Calculated properties

MACE-MPA-0 (machine-learned potential) run on ordered Sn₀.₅Si₀.₅O₂ (space group Cmmm, no. 65), (010)-oriented surface, 6.4 Å slab finished: surface energy per unit area = 0.94 J/m2
optB88-vdW run on CuRuSrO₅ (space group C2/c, no. 15), neutral antisite Ru on the Cu sublattice (Ru_Cu), 32 atoms per supercell, pure elements as reference (remark: doubtful: it includes the strain energy of another functional's geometry) finished: formation energy E_f = -1.20 eV
MS-B86bl run on antifluorite IrK₂Br₆, neutral Br vacancy (V_Br), 36-atom supercell finished: electronic DOS in a window of about ±0.4 eV centered on the Fermi energy = 0.722 states/eV per atom
BEEF-vdW run on D03-ordered AlFe₃, Au on the Fe site (Au_Fe) (next to 8 Fe), 1-in-24 replacement finished: electronic DOS in a window of about ±0.4 eV centered on the Fermi energy = 0.966 states/eV per atom, near-EF spin polarization = -48.74 %, largest local magnetic moment (spin contribution) = 2.429 Bohr magnetons